| compound | system | theory | remark | O-Hf bond length (min) [Å] | maximum bond distance r_max(O–Hf) [Å] |
|---|---|---|---|---|---|
| a-HfO2 functionalized with OH at 6.7 groups/nm² | surface O atom (bonded to 3 Hf; 3.9 Å below the adsorbate-free surface's top heavy atom) beside reacted SiMe2Cl2 (split into C2H6ClSi (on O) and Cl (on Hf)), surface concentration Γ = 0.84 nm⁻² | r2SCAN+rVV10 | one small patch, and a learned potential made the glass; other products may be lower | 2.00 | 2.15 |